DFT results

With r²SCAN, we obtain for a (010) slab of HfCoSi (Pnma, #62) (5.7 Å thin film) a mean nearest-neighbor separation of 2.418 angstrom, a slab thickness between the outermost nuclei of 4.002 angstrom and a min. internuclear distance of 2.296 angstrom.